DFT results

tetragonal BaGe₂Rh₂ (#139) by r2SCAN -> Ba 5p orbital occupancy per atom 6.0, barium 5p band centre (filled states only, Fermi level at zero) -13.87 eV, Rh 4d orbital occupancy per atom 8.4, rhodium 4d band centre (filled states only, Fermi level at zero) -2.96 eV, Ge 4s orbital occupancy per atom 1.5, germanium 4s band centre (filled states only, Fermi level at zero) -8.96 eV
BaCu (Pnma) by r2SCAN -> average Bader volume of Ba 38.4 Å^3, average Bader volume of Cu 32.1 Å^3
monoclinic Ca₂O₁₁P₃V (#14) by r2SCAN+U -> magnetization M 0.1 μB/atom
orthorhombic GeLi₂Te₄Tl₂ (#42) by r2SCAN+rVV10 -> ΔE(VB1–VB2) 0.30 eV
beta-NaOH·4H₂O by r2SCAN+rVV10 -> shear modulus G 7.3 GPa, Young's modulus 19.3 GPa, Poisson's ratio 0.31, mass per unit volume 1.55 g/cc, hydrostatic bulk modulus 16.6 GPa, universal anisotropy index A^U 2.8
tetragonal Au₃La₂PtSn₄ (#115) by r2SCAN -> density of states at the Fermi level with spin-orbit coupling 0.47 per eV per atom
orthorhombic B₃MoV (#63) by r2SCAN -> elastic constant C11 527 GPa, elastic constant C12 185 GPa, elastic constant C13 147 GPa, elastic constant C22 601 GPa, elastic constant C23 166 GPa, elastic constant C33 655 GPa
Y3Ni6Al2 (Im-3m) by r2SCAN -> elastic constant C11 165 GPa, elastic constant C12 82.4 GPa, elastic constant C44 70.2 GPa